DFT results

formula	symmetry	case	functional	remark	E$_f$ [eV per atom]
In$_2$Ga$_3$BAl$_2$P$_8$	No. 6	-	r2SCAN	-	-0.4
TaAsCl	R3m	-	PET-MAD-S 1.6 (machine-learned potential)	doubtful: it includes the strain energy of another functional's geometry	-0.6
WReS$_4$	No. 8	-	LDA	doubtful: it includes the strain energy of another functional's geometry	-0.7
TiCoGe	P-62m	-	PBEsol	-	-0.7
ordered ZnS$_{0.5}$Se$_{0.5}$	No. 26	-	PW91	-	-0.8
Zr$_5$CuSn$_3$	No. 193	-	r2SCAN+rVV10+SOC	-	-0.6
CsAgF$_3$	No. 140	-	MS2	doubtful: it includes the strain energy of another functional's geometry	-1.8
MoGeSi	Cmcm	-	PBE	-	-0.3
beta-MoGe2	I4/mmm	-	PET-OMat-S (machine-learned potential)	-	-0.1
ordered NaCl$_{0.6}$I$_{0.4}$	No. 12	-	PBE	-	-1.6
YPaO$_4$	No. 141	-	r2SCAN	-	-4.0
NbWSn$_2$S$_8$	No. 8	atomically thin sheet, 1-layer slab	PET-OMAD-S (machine-learned potential)	doubtful: it includes the strain energy of another functional's geometry	-0.4
HfZrTiSiO$_8$	No. 44	-	PBEsol	-	-3.2
Pt3Ge2	Cmcm	-	PW91	doubtful: it includes the strain energy of another functional's geometry	-0.4
VW2	Fmmm	-	PBEsol	-	-0.1
Ti$_4$Al$_3$Si$_5$	No. 8	-	r2SCAN	-	-0.5